DFT results

Ag2BiSbSe4 [Imma, No. 74]; r²SCAN (remark: doubtful); me* 0.20 m_e
Al2Ge2O7 [P21/c, No. 14]; LDA; me* 0.38 m_e
LuSc3H4O4Se4 [Cm, No. 8]; PBEsol; me* 1.18 m_e
In6TaVO8 [Pmm2, No. 25]; PBEsol; me* 0.66 m_e